* hydroxylated (1̄11) surface of monoclinic ZrO₂ with 4.5 bridging OH groups per nm², surface Zr atom (bonded to 6 O, and to Br of the adsorbate; 1.7 Å below the adsorbate-free surface's top heavy atom) beside reacted HBr (split into Br (on Zr) and H (on O)), surface concentration Γ = 0.75 nm⁻²: PBEsol ΔSCF on r2SCAN+rVV10 geometries (remark: its lab check passed, but had no case like this; its calibration, in a metal, may not carry over; other products may be lower; less sure for a transition metal in a compound) E_B(Zr 3d5/2) (adsorbate-free surface E_vac = 0, calibrated to one experimental line) 185.87 eV